[RPBE//r2SCAN+rVV10] initially clean Ge(100)-p(2×2) with buckled dimers after adsorption of 6.3 S atoms per nm², removal of one surface atom as Ge(g), surface unit cell of 1.28 nm² (remark: not checked against measurements; a rebuilt layer, which a real surface needn't reach; an upper bound): energy of removal at the most favourable site found, using surface ligands where any are needed = 3.92 eV
[HSE06//r2SCAN+rVV10] initially bare 4H-SiC(11-20), after adsorbing 3.7 S per nm², removal of one surface atom as CS2(g), 1.07 nm² cell (remark: not checked against measurements; an upper bound): energy of removal at the most favourable site found, using surface ligands where any are needed = 5.28 eV